DFT results

We ran HSE06 on a Cr_In center in bixbyite In₂O₃ (space group Ia3̄) (charge +1, spin 1, on the In site with 6 O at a mean 2.19 Å, about C2 symmetry, nucleus: In with 6 O at 2.11 to 2.26 Å, 3.83 Å from the atom with the most spin, mean of 2 alike) and found that its quadrupole coupling eQVzz/h of ¹¹⁵In is -155 MHz, its field-gradient asymmetry η is 0.27, its net spin on the atom (in its Voronoi cell) is 0.000 electrons, its net s spin on the atom (in its PAW sphere) is 0.001 electrons and its net d spin on the atom (in its PAW sphere) is -0.001 electrons.

We ran DD-PBE0 on HSE06 geometries on a Li_Zn center in InGaZnO₄ (space group P2/m) (Ga and Zn ordered in rows, charge 0, spin 1/2, about C1 symmetry, nucleus: In with 6 O at 2.14 to 2.26 Å, 3.11 Å from the atom with the most spin) and found that its quadrupole coupling eQVzz/h of ¹¹⁵In is 209 MHz and its net spin on the atom (in its Voronoi cell) is -0.003 electrons.